Calculated properties

Ti$_3$CTe$_3$ (#11)
functional: r2SCAN+rVV10
3d orbital population per Ti atom (occupied states): 2.9
barycentre of the filled part of the Ti 3d band referenced to the Fermi energy: -2.38 eV
2p orbital population per C atom (occupied states): 3.4
barycentre of the filled part of the C 2p band referenced to the Fermi energy: -3.58 eV
5s orbital population per Te atom (occupied states): 1.8
barycentre of the filled part of the Te 5s band referenced to the Fermi energy: -11.42 eV

Ba$_2$Ag$_5$GaAl$_4$ (#38)
functional: r²SCAN
4p orbital population per Ga atom (occupied states): 2.7
barycentre of the filled part of the Ga 4p band referenced to the Fermi energy: -2.86 eV
3p orbital population per Al atom (occupied states): 2.7
barycentre of the filled part of the Al 3p band referenced to the Fermi energy: -3.07 eV

Na$_3$AlV$_2$O$_8$ (#164)
functional: r²SCAN
3p orbital population per Al atom (occupied states): 0.6
occupied Al 3p band centre relative to the VBM: -4.28 eV
3d orbital population per V atom (occupied states): 3.0
occupied V 3d band centre relative to the VBM: -3.25 eV
2p orbital population per O atom (occupied states): 4.9
occupied O 2p band centre relative to the VBM: -2.21 eV

ScHfRuCu (#99)
functional: r²SCAN
3d orbital population per Cu atom (occupied states): 9.6
barycentre of the filled part of the Cu 3d band referenced to the Fermi energy: -3.44 eV